Simulation summary

Co$_5$Ni$_4$CuAg$_2$ (space group No. 8) by MACE-MPA-0 (machine-learned potential) (remark: doubtful: the cells may differ in a second way, such as a distortion that only some of them made, so their differences needn't come from the stated change) → ΔE$_{mix}$ vs. Cm Co$_5$Ni$_4$Cu$_3$ and Cm Co$_5$Ni$_4$Ag$_3$ 31.93 meV per atom
Co$_5$Ni$_4$Cu$_2$Ag (space group No. 8) by EAM (force field) (remark: doubtful: the cells may differ in a second way, such as a distortion that only some of them made, so their differences needn't come from the stated change) → ΔE$_{mix}$ vs. Cm Co$_5$Ni$_4$Cu$_3$ and Cm Co$_5$Ni$_4$Ag$_3$ 20.50 meV per atom